formula & case & theory & remark & ΔE(free molecule + empty glass → pre-reaction complex) [eV] \\
\hline
amorphous SiO2 with one OH group to six Si (modelled as Si36O75H6) & reaction Si-OH + HCl → Si-Cl + H2O of one molecule with one Si-OH bond, at one 1.61 Å bond picked for a low transition state, with the attacked Si bonded to 4 O, and the leaving O to 1 H and 1 Si at an angle of 125° to the bond & rev-vdW-DF2 on r2SCAN+rVV10 geometries & not checked against measurements; the glass is a bond-switching model & -0.24 \\
hydrogenated amorphous silicon nitride (SiN:H) with 20% H (modelled as Si44N62H26) & reaction Si-H + H2 → Si-H + H2 of one molecule with one Si-H bond, at one 1.49 Å bond picked for a low transition state, with the attacked Si bonded to 1 H and 3 N, and the leaving H to 1 Si & rev-vdW-DF2 on r2SCAN+rVV10 geometries & not checked against measurements; the glass is a bond-switching model & -0.01 \\
OSG (SiCOH) with one methyl group per Si atom (modeled as Si$_{22}$C$_{22}$O$_{33}$H$_{66}$) & reaction Si-O + HF → Si-F + H-O of one molecule with one Si-O bond, for one 1.64 Å Si–O bond selected for low transition-state energy, attacked Si coordinated by 2 O and 2 C, leaving O by 2 Si, Si–O–Si angle 137° & rev-vdW-DF2 on r2SCAN+rVV10 geometries & not checked against measurements; the glass is a bond-switching model & -0.46 \\
hydrogenated amorphous silicon carbonitride (SiCN:H) with 39% H (modelled as Si36N22C28H54) & reaction Si-H + H2 → Si-H + H2 of one molecule with one Si-H bond, at one 1.46 Å bond picked for a low product, with the attacked Si bonded to 1 H and 3 N, and the leaving H to 1 Si & rev-vdW-DF2 on r2SCAN+rVV10 geometries & not checked against measurements; the glass is a bond-switching model & -0.01 \\